At the HSE06@PBE level, a two-dimensional (2D) nanosheet of WSTe (two monolayers in the same orientation, sulfur above tungsten) (remark: doubtful) shows an EA of 2.74 eV.

According to HSE06 hybrid DFT, a two-dimensional (2D) nanosheet of CdCl2 (two monolayers in the same orientation, chlorine above chlorine) has an EA of 3.71 eV.

According to HSE06@PBE, a sheet of WSSe (two layers, parallel, Se over W) (remark: doubtful) has an EA of 4.41 eV.

According to PBE+D3(BJ), a two-dimensional (2D) nanosheet of CdInAlS4 (bilayer, parallel stacking, S above subsurface S) (remark: doubtful) has an EA of 4.20 eV.

At the PBE+D3(BJ) level, a sheet of AsSbSe2Te (two layers, parallel, Se over Se) (remark: doubtful) shows an EA of 4.85 eV.

At the r2SCAN+rVV10 level, a two-dimensional (2D) nanosheet of MoTe2 (bilayer, 180° twist, Te on top of Mo) shows an EA of 3.94 eV.

According to DFT-LDA, a two-dimensional (2D) nanosheet of SnS2 (two monolayers in the same orientation, sulfur above sulfur) has an EA of 5.56 eV.

According to DFT-LDA, a two-dimensional (2D) nanosheet of In2SeS (two monolayers in the same orientation, selenium above sulfur) (remark: doubtful) has an EA of 5.23 eV.

At the PBE+D3(BJ) level, a two-dimensional (2D) nanosheet of WS2 (bilayer, one layer rotated by 180°, S directly above S) shows an EA of 3.81 eV.

At the RPBE+D3 level, a two-dimensional (2D) nanosheet of InGaSSe (bilayer, 180° twist, Se on top of In) (remark: doubtful) shows an EA of 4.98 eV.

At the r2SCAN meta-GGA level, a two-dimensional (2D) nanosheet of WTe2 shows an EA of 3.60 eV.

According to HSE06 hybrid DFT, a two-dimensional (2D) nanosheet of PtSSe (bilayer, one layer rotated by 180°, Se directly above Se) (remark: doubtful) has an EA of 5.09 eV.